DFT results

We ran r2SCAN on a (001)-oriented CoNiInSb surface (P2_1) (15.3 Å film) and found that its surface energy per unit area is 0.50 J/m².

When Pd4NiPt (P1) is calculated with SevenNet-l3i5 (machine-learned potential), the mean atomic volume is 14.9 Å³/atom.

When Zr3TaN2 (Cmcm) is calculated with r²SCAN+D3(BJ)-ATM, the enthalpy of formation is -1.30 eV atom⁻¹.

We ran r²SCAN-L on Ba3Pd4Zn4 (I-43m) (remark: doubtful: it includes the strain energy of another functional's geometry) and found that its enthalpy of formation is -0.51 eV atom⁻¹.

When Sb on the Bi site (Sb_Bi) in Ga4As3Bi (P-43m) (1 in 4) is calculated with PET-OMat-S (machine-learned potential), the energy of substitution is -0.57 eV.

We ran PET-OMAD-S (machine-learned potential) on W substituting for Nb in ZrNbRuC (P-6m2) (1 in 8) and found that its energy of substitution is 0.69 eV.

We ran HSE06 on a (110)-oriented film of PbO2 (plumbic oxide) (about 9 Å thick, with Se for the outermost O) and found that its computed minimum direct band gap is 1.388 eV.

We ran r2SCAN on neutral interstitial H (H_i) in Rb2KNbO4 (I-42m) (32-atom cell, from the pure elements) and found that its formation energy E_f is 1.47 eV.

When a (100)-oriented film of Ta2WTiC4 (about 9 Å thick) is calculated with HSE06 (remark: doubtful), the D(E) averaged from about 0.2 eV below to about 0.2 eV above E_F is 0.300 states/eV per atom.

We ran PET-MAD-S 1.6 (machine-learned potential) on Hg on the Al site (Hg_Al) in Ba2Al (I4/mmm) (1 in 9) and found that its energy of substitution is -0.91 eV.

When N substituting for O (site 2 of 7) in Li2Ti6O13 (C2/m) (3.85% N) is calculated with HSE06, the computed gap between the highest occupied and lowest unoccupied levels is 2.118 eV, the total magnetic moment per cell is 1 μB and the maximum local spin moment is 0.579 μB.

When CoNiGe4 (Fmmm) is calculated with SOGGA, the D(E) averaged from about 0.4 eV below to about 0.4 eV above E_F is 0.401 states/eV per atom.

When the (11-20) surface of Ba2NiCu (R3m) (4.3 Å film) is calculated with PBEsol, the surface energy per unit area is 0.58 J/m².

When a neutral Na-site vacancy (V_Na) in NaIrPb2O6 (R3) (40-atom cell, from the pure elements) is calculated with LDA (remark: doubtful: it includes the strain energy of another functional's geometry), the formation energy E_f is 3.83 eV.

We ran BEEF-vdW on a (010)-oriented CuNbO3 surface (P-1) (18.0 Å film) and found that its ionisation energy is 5.54 eV.

When YScAg4 (P-1) is calculated with r2SCAN, the computed band gap is 0.00 eV.

We ran HSE06 on a (010)-oriented BaRu2Ge2 surface (Fddd) (15.7 Å film) and found that its D(E) averaged from about 0.2 eV below to about 0.2 eV above E_F is 0.342 states/eV per atom.

When the (010) surface of Sc5SeS5 (P-1) (5.5 Å film) is calculated with WC, the computed band gap is 0.00 eV.

We ran PBEsol on Sc5AsSe4 (Immm) and found that its enthalpy of formation is -1.65 eV atom⁻¹.

When Zr on the Ta site (Zr_Ta) in L12 TaRh3 (1 in 8) is calculated with vdW-DF3-opt2 (remark: doubtful: it includes the strain energy of another functional's geometry), the energy of substitution is -0.45 eV.

When SnSeS (Pc) is calculated with TM (remark: doubtful: it includes the strain energy of another functional's geometry), the enthalpy of formation is -0.39 eV atom⁻¹.

We ran r2SCAN on a (10-10)-oriented CaZnSn surface (P6_3mc) (12.0 Å film) and found that its D(E) averaged from about 0.2 eV below to about 0.2 eV above E_F is 0.434 states/eV per atom.

We ran PBEsol on TaNbNi (Fmmm) and found that its bulk modulus B_0 is 221 GPa.

We ran r2SCAN on Ba2InGa3O8 (R-3m) and found that its enthalpy of formation is -2.13 eV atom⁻¹.

When a (010)-oriented In3Ga2AsSb4 surface (Cm) (6.7 Å film) is calculated with PBEsol+D3(BJ), the ionisation energy is 4.63 eV.

We ran HSEsol on Cd on the Sb site (Cd_Sb) (site 3 of 3) in Mo2Sb3 (C2/m) (1 in 18) (remark: doubtful: the average over energy may be far from the value at the Fermi level itself, and can even change the other way) and found that its D(E) averaged from about 0.4 eV below to about 0.4 eV above E_F is 0.324 states/eV per atom.

When Ni7RhPd2 (C2) is calculated with MACE-MPA-0 (machine-learned potential), the mean atomic volume is 12.3 Å³/atom.

When a neutral S-site vacancy (V_S) (site 4 of 5) in SnPt4S10 (C2/m) (30-atom cell) is calculated with r²SCAN+D3(BJ)+SOC, the computed widest band gap in the vicinity of the Fermi level is 0.578 eV and the computed gap between the highest occupied and lowest unoccupied levels is 0.578 eV.

We ran rev-vdW-DF2 on MgGeP2 (I-42d) and found that its computed widest band gap in the vicinity of the Fermi level is 1.441 eV and its computed gap between the highest occupied and lowest unoccupied levels is 1.441 eV. Experimentally, MgGeP2 (sphalerite, F-43m) has a band gap of 2.0 eV.

When a neutral Ir-on-Ga antisite in FeIrGa (P-62m) (27-atom cell, from the pure elements) is calculated with r2SCAN, the formation energy E_f is 0.97 eV.

We ran r2SCAN on a (0001)-oriented Nb4W3 surface (R-3m) (19.4 Å film) (remark: doubtful) and found that its D(E) averaged from about 0.2 eV below to about 0.2 eV above E_F is 0.686 states/eV per atom.

When a (100)-oriented CaInClBr2 surface (Cmcm) (8.5 Å film) is calculated with LDA, the CBM depth below vacuum is 3.28 eV.